## Ge6 Ir4 La1, film, in (001) orientation,, thickness t ≈ 9 Å (ordered-cell indices), Pb substitution at the outermost Ge sites
DFT-PBEsol results
work function: 4.09 eV

## ScMo2Al4 in I4/mmm, (101) surface, 16.5 Å film
SG4 results
work function: 4.52 eV

## (110) orthorhombic Hf3 N1 Zr6 surface in #36, 8.3 Å slab
HSE03 results
work function: 3.56 eV

## (10-10) rhombohedral Ca1 Mg1 Sc2 Zn4 surface in #166, 6.8 Å slab
r2SCAN+rVV10 results
work function: 3.45 eV